Calculated properties

With r2SCAN, we obtain for Y₃Pd₁₂Ag (P4/mmm) a C11 of 177 GPa, a C12 of 123 GPa, a C13 of 121 GPa, a C33 of 183 GPa, a C44 of 71.5 GPa and a C66 of 66.9 GPa.

With r2SCAN, we obtain for Ti6C5 (C2/m) a C44 of 173 GPa, a C55 of 176 GPa, a C66 of 169 GPa, a C15 of -5.6 GPa, a C25 of 11.7 GPa and a C35 of 1.7 GPa.

With r2SCAN, we obtain for Zr₂TaC₃ (Pnma) a C44 of 188 GPa, a C55 of 220 GPa and a C66 of 188 GPa.

Calculations on Sc₆P₂OS₃ (C2/m) with r2SCAN yield a C11 of 204 GPa, a C12 of 40.5 GPa, a C13 of 47.2 GPa, a C22 of 202 GPa, a C23 of 79.3 GPa and a C33 of 195 GPa.

Calculations on skutterudite-type nickel triphosphide with r2SCAN yield a C11 of 251 GPa, a C12 of 65.5 GPa and a C44 of 78.2 GPa.

With r2SCAN+U, we obtain for AgMo₂O₂(PO₄)(P₂O₇) (P2₁/c) a C46 of 1.8 GPa.

With r2SCAN, we obtain for AgGaSn (Cm) a C46 of 6.0 GPa.

With r2SCAN, we obtain for Bi₂PdZrO₆ (C2) a C44 of 77.1 GPa, a C55 of 30.8 GPa, a C66 of 46.0 GPa, a C15 of 3.0 GPa, a C25 of 12.0 GPa and a C35 of 36.3 GPa.